Computed values

Formula, Symmetry, System, Method, Remark, Result
zircon-type ZrSiO4, -, substitutional W impurity at the Zr site, DD-RSH-CAM, the carriers may be the host's own; a charge may not be stable, minimum stable charge q_min -2 e
zinc-blende gallium arsenide, -, "Ir in an interstitial position, charge +2, spin 1/2, about Cs symmetry, nucleus: Ga with 1 Ir at 2.43 Å, 3 As at 2.66 to 2.74 Å and 3 Ga at 2.67 to 2.70 Å, part of the defect, 2.43 Å from the atom with the most spin", HSE, the isotropic part lacks core polarization, Fermi contact term for ⁶⁹Ga -51.5 MHz; axial hyperfine coupling constant b of ⁶⁹Ga (with A∥ = a + 2b) 1.87 MHz
low-cristobalite SiO2 (101) facet terminated by single silanols at 4.9/nm², -, "C atom (in C10H16, which has no bond to the surface; bonded to 3 C; one of 4 alike) of reacted Sr(C5Me5)2 (split into C10H15Sr (on O) and C10H16 (with H from the slab, with no bond to the surface)), at a coverage of 0.61/nm²", HSE06 ΔSCF on r2SCAN+rVV10 geometries, not checked against measurements; other products may be lower, core-level C 1s binding-energy shift (relative to C bonded to 3 C and Sr in gaseous Sr(C5Me5)2) 0.78 eV
the gas-phase dissociation ScCl2(NEt2) → ScCl2 + NEt2, -, -, CCSD(T)//ωB97X-D3(BJ), not checked against measurements, dissociation energy at 0 K 4.39 eV
the reaction Ti(CH3)2Cp2* → Ti(CH2)(CH3)Cp2* + H* on Si-terminated C54-TiSi2(111) precovered with 8.8 Si per nm², -, 1.82 nm² cell, harmonic transition-state theory on r2SCAN+rVV10//rev-vdW-DF2, "the same calculation in rev-vdW-DF2 missed its lab check on clean surfaces' barriers; a pose with a barely broken bond is lower; an adsorbed state may be short-lived; the search may have missed a lower arrangement of the layer; only an estimate, as no saddle converged; may be too fast, as any rise to the separated fragments isn't counted", lg(k_fwd/s⁻¹) at 200 °C 8.1; lg(k_fwd/s⁻¹) at 300 °C 8.7; lg(k_fwd/s⁻¹) at 400 °C 9.1
amorphous In-Zn mixed oxide with a molar In-to-Zn ratio of 2:1, -, "In atom (bonded to 5 O; to 6 O without the defect; 2.15 Å from the defect) at an O vacancy (charge +2; the missing O was bonded to 2 In and 1 Zn; nearest metals Zn at 1.5 Å, In at 2.1 Å, Zn at 2.7 Å, In at 2.9 Å and Zn at 3.1 Å)", r²SCAN, "not checked against measurements; a learned potential made the glass; without the cell's charged background, about 0.2 eV higher per unit of positive charge; with the core hole its sign may differ", "ΔEB(In 1s, initial state) with respect to the pristine-film In average 0.14 eV; initial-state chemical shift of the In 1s XPS binding energy from the same atom's defect-free value -0.10 eV"
cubic trinickel silicide, Pm-3m, Sn interstitial migration, optB86b-vdW on r2SCAN geometries, "not checked against measurements; a lower, disordered structure isn't counted", "barrier to long-range 3D migration 1.69 eV; solution energy at the highest saddle point, relative to bulk Sn 6.46 eV"
amorphous In-Zn mixed oxide with a molar In-to-Zn ratio of 1:1, -, "O atom (bonded to 3 In and 1 Zn; to 2 In and 1 Zn without the defect; 3.82 Å from the defect) at an O vacancy (charge 0; the missing O was bonded to 1 In and 3 Zn; nearest metals In at 1.9 Å, Zn at 2.0 Å, Zn at 2.3 Å, Zn at 2.4 Å and In at 2.9 Å)", HSE06 on r2SCAN geometries, such values missed their lab check; a learned potential made the glass; it may ionize in a larger cell, C_Q(¹⁷O) 3.21 MHz
Ge(111):H with one H on every atop site, -, "gain peak (mostly the umbrella of CH3 bonded to Si) in the infrared difference spectrum (after less before, reacting groups only, field normal to the surface, 20 cm-1 line width) of the step Ge-H* + SiMe3(NMe2) → Ge-SiMe3* + HNMe2, cell area 1.2 nm²", r2SCAN+rVV10, not checked against measurements; the product may have lower forms, increase in infrared intensity per cell (equivalent single line of the same height) 1.9 km/mol
clean Rh(111), -, "band of the bend of CH bonded to two C and Rh (the 2nd highest in wavenumber of 6 such; one mode per cell) at the reacting site after the step RuCp2 → Ru(C5H5)* + C5H5*, cell area 1.0 nm²", r2SCAN+rVV10, not checked against measurements; the product may have lower forms, infrared band strength per cell for out-of-plane polarisation 0.0 km/mol
C-type yttrium oxide, -, "complex formed by a substitutional N impurity at the O site and a substitutional N impurity at the O site, charge +1, spin 1/2, about C2 symmetry, nucleus: Y with 4 O at 2.25 Å and 2 N at 2.27 Å, 2.27 Å from the atom with the most spin", DD-PBE0 on HSE06 geometries, the isotropic part lacks core polarization, A_iso(⁸⁹Y) 5.63 MHz; Y-89 axial HFCC b (A∥ = a_iso + 2b) -0.23 MHz
Cd adatom on a free-standing InSe monolayer containing a single top-layer Se vacancy, -, at the top of the penetration barrier, r2SCAN+rVV10, -, "height relative to the layer mid-plane (negative below) -3.58 Å; Bader charge of Cd 0.73 e; Hirshfeld atomic spin moment, Cd 0.00 μB; total magnetic moment 0.0 μB; nearest-neighbour Cd–Se distance 2.50 Å; nearest-neighbour Cd–In distance 3.05 Å"
polar orthorhombic HfO2 (space group 29) with cation-site La at 6.25% and compensating O vacancies on 1.56% of the O sublattice, -, "lattice-matched to the polar phase's (111) plane under +2% biaxial strain, own minimum-energy orientation, cation disorder from a single Hf30La2O63 SQS", HSE06 on r2SCAN+rVV10 geometries, not checked against measurements, "energy difference from the polar Pca2_1 film, E − E_film(Pca2_1) 0.0 meV per formula unit"
transition state for diffusion of H into the TiN(100) surface, -, "9.8 at./nm² of adsorbed H (7 per simulation cell), path linking the weakest-bound atom's most stable surface and subsurface (to 2.15 Å depth) sites, others as surface spectators", rev-vdW-DF2, the saddle leads to a state with another adatom moved, height of H relative to the top atomic plane of the clean surface -0.94 Å; H–Ti nearest-neighbour distance 1.76 Å; H–N nearest-neighbour distance 2.02 Å; shortest distance from this hydrogen atom to another hydrogen atom of the layer 2.45 Å; Bader charge on H -0.39 e
amorphous Ga-Zn oxide (Ga:Zn = 2:1), -, "O atom (bonded to 2 Ga and 2 Zn; 2.67 Å from the defect) at interstitial H (charge -1; as H on metal; nearest metals Ga at 1.6 Å, Zn at 1.9 Å, Ga at 3.0 Å, Ga at 3.3 Å and Ga at 3.6 Å)", r²SCAN, such values missed their lab check; a learned potential made the glass; usually not the lowest form at this charge; includes a lasting rearrangement of the glass, C_Q(¹⁷O) 3.95 MHz; ηQ 0.68
Zr atom dissolved interstitially in amorphous W39Si23N38, -, "starting positions at the largest voids, after relaxation, mean over sites", r²SCAN, this method missed its lab check; a learned potential made the glass; the glass settled further at some sites; single hops understate the barrier to diffusion, "lowest hopping barrier (single jump) 2.00 eV; solution energy at the saddle point of the lowest-barrier hop, relative to bulk Zr -0.04 eV"
wurtzite gallium nitride, -, "complex formed by a substitutional Be impurity at the Ga site and F in an interstitial position, ground-state structure at each charge state q", DD-r2SCAN, not checked against measurements, "min eig(Pij), elastic dipole tensor, q = -1, EF − E_VBM = 0 (positive for expansion) -2.3 eV; middle eigenvalue of the elastic dipole tensor, charge state -1, EF at the valence band maximum (positive for lattice expansion) -0.4 eV; largest eigenvalue of the defect force-dipole tensor at charge -1, with the Fermi level at the valence band edge (positive when the defect expands the lattice) 19.9 eV"
CHCHCC* on Ir(100), -, -, rev-vdW-DF2, -, adsorbate net charge from Bader charge analysis -0.66 e; work function change upon adsorption at one adsorbate per 1.19 nm² -0.45 eV; wavenumber of the stiffest harmonic adsorbate mode 3022 cm⁻¹
amorphous indium gallium zinc oxide with an atomic ratio of In:Ga:Zn = 1:4:1, -, "In atom (bonded to 5 O; 2.84 Å from the defect) at interstitial H (charge -1; as H on metal; nearest metals In at 1.8 Å, Ga at 2.2 Å, Ga at 2.5 Å, Ga at 2.7 Å and In at 2.8 Å)", r²SCAN, "such values missed their lab check, which had only other elements; a learned potential made the glass; usually not the lowest form at this charge; includes a lasting rearrangement of the glass", quadrupole coupling constant C_Q of ¹¹⁵In -189 MHz; ηQ 0.34
monolayer ZrS2 on a polar monolayer of CuGaP2Se6, -, "√3×√3 on 1×1 cells, rotated by 30°, the polar layer strained to fit, the polar layer's dipole away from ZrS2, which lies on its side without the Cu", rev-vdW-DF2, not checked against measurements; sensitive to the choice of valence shells, Eb 19.12 meV/Å^2; d_int (distance between the layers' facing atomic planes) 3.040 Å
short-circuited HfN(111)/ZnO(0001)/HfN(111) capacitor with a wurtzite film and N-terminated electrodes, -, "single-domain film of 8 cation layers, sharp interfaces, rocksalt HfN electrodes strained to the film lattice", r2SCAN+rVV10, "not checked against measurements; an electrode reconstructed; sensitive to the k-mesh; carriers spilled into the film in r2SCAN+rVV10, so barriers and fields reflect a pinned band edge, not the interface", electric field across the film thickness (negative when opposing the polarisation) 5.1 MV/cm
antipolar o-Hf0.5Zr0.5O2 (Pbca) with 12.5% La cation substitution compensated by 3.12% vacancies on the O sublattice, -, "lattice-matched to the polar phase's (001) plane under -2% biaxial strain, own minimum-energy orientation, cation disorder from a single Hf14Zr14La4O62 SQS", r2SCAN+rVV10, -, average effective coordination number of O 3.2; average bond distance of O to its bonded neighbors 2.144 Å
wurtzite Al0.86B0.14N(0001) sandwiched between short-circuited Ru(0001) electrodes, -, "thickness: 8 cation planes, alloy ordering: zigzag chains of the minority cation, electrodes: hcp Ru strained to the film, domain state: single", r2SCAN+rVV10, not checked against measurements; an interface reacted, electric field across the film thickness (negative when opposing the polarisation) 3.8 MV/cm
amorphous Ga2O3, -, "Ga atom (bonded to 5 O; 3.19 Å from the defect) at an O vacancy holding one H (charge +1; as H on metal; the missing O was bonded to 3 Ga; nearest metals Ga at 1.9 Å, Ga at 2.1 Å, Ga at 2.1 Å, Ga at 3.0 Å and Ga at 3.2 Å)", HSE06 on r2SCAN geometries, such values missed their lab check; a learned potential made the glass, ⁷¹Ga quadrupolar coupling constant C_Q 17.5 MHz
4H-SiC, P63mc, "Mg on Si's site next to O on C's site, 4H polytype, charge -1, spin 1/2, on the hexagonal site of C and the quasi-cubic site of Si, about Cs symmetry, nucleus: Si with 4 C at 1.88 to 1.90 Å, 2.72 Å from the atom with the most spin, mean of 2 alike", r2SCAN on HSE06 geometries, -, Voronoi spin population of the atom 0.054 electrons
orthorhombic iridium monosilicide, Pnma, "MnP-type, b < a < c, uniaxial tension along [100], all other stress components relaxed", r²SCAN, -, interatomic distance for the most elongated Ir–Ir neighbor pair under 0% tensile strain 2.826 Å; interatomic distance for the most elongated Ir–Ir neighbor pair under 1% tensile strain 2.854 Å; interatomic distance for the most elongated Ir–Ir neighbor pair under 2.5% tensile strain 2.895 Å; interatomic distance for the most elongated Ir–Ir neighbor pair under 3.8% tensile strain 2.930 Å; interatomic distance for the most elongated Ir–Ir neighbor pair under 4.4% tensile strain 2.947 Å; interatomic distance for the most elongated Ir–Ir neighbor pair under 5% tensile strain 2.964 Å
monoclinic hafnium oxide, P21/c, "complex formed by a substitutional Ca impurity at the Hf site and a substitutional W impurity at the Hf site, charge -1, spin 1/2, about C1 symmetry, nucleus: Ca with 7 O at 2.20 to 2.41 Å, part of the defect, 3.28 Å from the atom with the most spin", PBEsol on HSE06 geometries, -, ⁴³Ca quadrupolar coupling constant CQ -1.82 MHz; Voronoi spin population of the atom 0.001 electrons
h-boron nitride, P63/mmc, "complex formed by a N-on-B antisite defect and a substitutional O impurity at the N site, at the measured lattice, charge 0, spin 1/2, about Cs symmetry, nucleus: O with 2 B at 1.37 Å, part of the defect, 2.3 Å from the atom with the most spin", r2SCAN on HSE06 geometries, in a test radical the isotropic part was over 25% off the all-electron value, a_iso(¹⁷O) -26.5 MHz; uniaxial hyperfine constant b of the oxygen-17 nucleus (A∥ = a + 2b) -4.91 MHz
dissociation step *Hf(NH)Br → *HfBr + *NH on the (100) facet of HfN terminated by both Hf and N, -, -, RPBE//rev-vdW-DF2, this method puts whole depositions too far uphill, ΔE_rxn (species adsorbed separately) 2.15 eV
amorphous Ga-Zn mixed oxide with a molar Ga-to-Zn ratio of 1:2, -, "Zn atom (neighbours O at 1.99, 2.00 and 2.02 Å; H at 1.61 Å; nearest metal Zn at 2.70 Å; 1.61 Å from the defect) at interstitial H (charge -1; as H on metal; nearest metals Zn at 1.6 Å, Zn at 1.7 Å, Zn at 2.9 Å, Zn at 3.1 Å and Ga at 3.2 Å)", r²SCAN, such values missed their lab check; a learned potential made the glass; usually not the lowest form at this charge, ⁶⁷Zn quadrupolar coupling constant C_Q 16.1 MHz; ηQ 0.70
Si dangling bond (backed by three C) with P in place of the Si near the interface of nitrided SiO2 on the polar faces of 4H-SiC, -, "interface 1 of nitrided SiO2 on Si-face 4H-SiC (0001), 0.7 Å into the 4H-SiC", r²SCAN, one site in one model; one charge is only metastable; the same calculation in HSE06 missed its lab check, position of the +2/+1 charge transition level relative to the valence-band maximum of 4H-SiC -0.44 eV
"third intermediate (INT3) in the NH3-assisted aqueous hydrolysis of the Si-N bond of Si(NHSiH3)(NH2)2-NHSiH3, a silicon nitride cluster model", -, "3 further explicit waters, etchant at 1 mol/L, associative path; at this point: adduct", B3LYP-D4/C-PCM, -, Si–N(leaving group) distance 2.036 Å; new Si–O bond length 1.604 Å; angle between the newly formed bond and the leaving-group bond 92 deg